Simulation summary

According to PBE, a neutral Ta vacancy in Ta2AsP (space group P-6m2) (36-atom cell, from the pure elements) (remark: doubtful: it includes the strain energy of another functional's geometry) has a formation energy of 3.82 eV. At the PET-OMat-S (machine-learned potential) level, a neutral C interstitial defect (C_i) in TiNbGe4 (space group Amm2) (30-atom cell, from the pure elements) shows a formation energy of 2.73 eV. According to PBEsol, a neutral Sn-on-Ge antisite (next to 4 Ge) in SnGe2 (space group P-3m1) (24-atom cell, Ge-rich) has a formation energy of -0.17 eV. According to PBE, a neutral native F interstitial (F_i) in LiPtF6 (space group R-3) (32-atom cell, from the pure elements) has a formation energy of 1.17 eV. At the PET-MAD-S 1.6 (machine-learned potential) level, a neutral Cu interstitial defect (Cu_i) in Si5C4Ge (space group Cm) (30-atom cell, from the pure elements) shows a formation energy of 4.09 eV. According to r²SCAN+D4, a neutral Se vacancy (site 2 of 3) in BiSb3Se3Te3 (space group Cm) (30-atom cell, from the pure elements) (remark: doubtful: it includes the strain energy of another functional's geometry) has a formation energy of 1.63 eV. According to r2SCAN, a neutral vacant N site (VN) in a sheet of BN (32-atom cell, N-rich) has a formation energy of 8.24 eV. At the PBE+D3(BJ) level, a neutral Ti vacancy in TiSeTe (space group P-3m1) (under +1% of biaxial strain in the (0001) plane (on the ordered crystal's own axes), 24-atom cell, from the pure elements) shows a formation energy of 3.56 eV. At the LDA level, a neutral vacant Ge site (VGe) in full-Heusler LiPd2Ge (32-atom cell, from the pure elements) (remark: doubtful: it includes the strain energy of another functional's geometry) shows a formation energy of 2.70 eV. According to LAK, a neutral H interstitial in MgO (space group Fm-3m) (32-atom cell, O-rich) (remark: doubtful: it includes the strain energy of another functional's geometry) has a formation energy of 4.17 eV. At the PBEsol level, a neutral vacant O site (VO) (site 1 of 2) in SiO2 (space group P6322) (36-atom cell, Si-rich) shows a formation energy of 0.85 eV. At the PBEsol level, a neutral Ta-on-Ag antisite defect (TaAg) (next to 4 Ag, 6 Al, 2 Ta and 2 Ti) in TiTaAg3Al3 (space group Pmm2) (32-atom cell, from the pure elements) shows a formation energy of -0.31 eV. At the LDA level, a neutral Pb-on-Te antisite in PbCdTe2 (space group R-3m) (28-atom cell, from the pure elements) (remark: doubtful: it includes the strain energy of another functional's geometry) shows a formation energy of 1.37 eV. According to r2SCAN, a neutral vacant Si site (VSi) (next to 4 N) in BaSi6N8O (space group Imm2) (32-atom cell, from the pure elements) has a formation energy of 11.65 eV. According to PBEsol, a neutral H interstitial defect (H_i) in MgHfB4 (space group Pmmm) (24-atom cell, from the pure elements) has a formation energy of 0.92 eV. At the MACE-MPA-0+D3(BJ) (machine-learned potential) level, a neutral Co interstitial in skutterudite CoAs3 (space group Im-3) (32-atom cell, Co-rich) shows a formation energy of 1.25 eV. At the PBEsol level, a neutral vacant Ta site (VTa) in TaWC (space group P3m1) (27-atom cell, from the pure elements) shows a formation energy of 4.57 eV. According to r²SCAN+D4, a neutral In-on-P antisite defect (InP) (next to 3 Ga and 1 In) in InGaP2 (space group P3m1) (36-atom cell, from the pure elements) (remark: doubtful) has a formation energy of 2.77 eV. According to r²SCAN+rVV10, a neutral vacant Al site (VAl) (site 2 of 2) in GaAl3O6 (space group R-3) (40-atom cell, from the pure elements) (remark: doubtful: it includes the strain energy of another functional's geometry) has a formation energy of 11.85 eV. At the r2SCAN level, a neutral vacant O site (VO) (next to 1 Cd and 3 Zn) in CdZnO2 (space group P3m1) (32-atom cell, from the pure elements) shows a formation energy of 3.66 eV. According to PBE, a neutral vacant Si site (VSi) (site 3 of 7) in GeSi11 (space group Pmm2) (24-atom cell, Si-rich) has a formation energy of 3.46 eV. At the PBE level, a neutral Zr interstitial in Hf3ZrO8 (space group I-42m) (24-atom cell, from the pure elements) (remark: doubtful: it includes the strain energy of another functional's geometry) shows a formation energy of 4.23 eV. According to PET-OMat-S (machine-learned potential), a neutral Al vacancy (6-fold site) in Ga2Al2GeO8 (space group Cm) (26-atom cell, from the pure elements) has a formation energy of 12.19 eV. At the r2SCAN level, a neutral Ga-on-Al antisite defect (GaAl) in GaAlN2 (space group R-3m) (32-atom cell, from the pure elements) (remark: doubtful: it includes the strain energy of another functional's geometry) shows a formation energy of 2.68 eV. At the r2SCAN level, a neutral Ge vacancy in Ti2SiGe (space group P2/m) (24-atom cell, from the pure elements) (remark: doubtful: it includes the strain energy of another functional's geometry) shows a formation energy of 1.80 eV. According to SCAN, a neutral vacant Ta site (VTa) in ScTaO4 (space group Pc) (24-atom cell, from the pure elements) (remark: doubtful: it includes the strain energy of another functional's geometry) has a formation energy of 14.62 eV. At the r²SCAN+rVV10 level, a neutral Mn-on-Mo antisite defect (MnMo) in MnMoO4 (space group P2/c) (24-atom cell, from the pure elements) (remark: not the ground state; doubtful: it includes the strain energy of another functional's geometry) shows a formation energy of -0.29 eV. According to PBE+D4, a neutral Ca vacancy in CaF2 (space group I4/mmm) (under +1% of biaxial strain in the (001) plane, 24-atom cell, Ca-rich) (remark: doubtful: it includes the strain energy of another functional's geometry) has a formation energy of 13.75 eV. At the PBEsol+D3(BJ) level, a neutral vacant Ga site (VGa) in 2H-CuGaO2 (space group P63/mmc) (32-atom cell, from the pure elements) (remark: doubtful: it includes the strain energy of another functional's geometry) shows a formation energy of 7.67 eV. At the PBE+D3(BJ) level, a neutral Ge-on-Si antisite in Sn3SiGe4 (space group P3m1) (32-atom cell, from the pure elements) (remark: doubtful: it includes the strain energy of another functional's geometry) shows a formation energy of -0.17 eV. According to AM05, a neutral vacant Cd site (VCd) (site 6 of 6) in Cd3SSe2 (space group Cm) (36-atom cell, from the pure elements) (remark: doubtful: it includes the strain energy of another functional's geometry) has a formation energy of 3.54 eV. According to PBEsol, a neutral vacant Y site (VY) in YCo2Ge2 (space group I4/mmm) (25-atom cell, from the pure elements) has a formation energy of 4.22 eV.